First-principles data

## orthorhombic triiron boride (#62)
PBEsol results
net magnetization: 1.26 μ_B/atom

## Ni3Al (P63/mmc), (0001) surface, 8.1 Å film
r2SCAN results
net magnetization: 0.27 μ_B/atom

## Zr₃Mn₃Ge₂Si (#189), (101̄0) slab, t_film = 5.7 Å
PBEsol results
net magnetization: 0.66 μ_B/atom

## Fe-Co-Al compound Fe₂Co₂Al (#166)
PBEsol results
net magnetization: 1.49 μ_B/atom

## delafossite SmCuO₂, (112̄0) slab, t_film = 3.6 Å
r2SCAN results
net magnetization: 1.25 μ_B/atom

## Ti4Co3Pd (R-3m), (11-20) surface, 10.6 Å film
PBEsol results
net magnetization: 0.03 μ_B/atom

## Cr₄CuTe₈ (chromium copper telluride) (#216)
PBEsol results
net magnetization: 0.78 μ_B/atom

## Gd2Ge2O7 (C2/m), (110) surface, 5.5 Å film
r²SCAN+SOC results
net magnetization: 1.27 μ_B/atom

## USiS (#129), (100) slab, t_film = 7.4 Å
PBEsol results
net magnetization: 0.61 μ_B/atom

## Na₃CrO₄ (sodium chromium oxide) (#121), (100) slab, t_film = 5.0 Å
r²SCAN+rVV10 results
net magnetization: 0.12 μ_B/atom

## Y₂CrMnO₆ (yttrium chromium manganese oxide) (#14), (010) slab, t_film = 8.5 Å
r2SCAN results
remark: not the ground state
net magnetization: 0.70 μ_B/atom

## TbNi₂Si₂ (terbium nickel silicide) (#139), (100) slab, t_film = 5.9 Å
PBEsol results
net magnetization: 1.19 μ_B/atom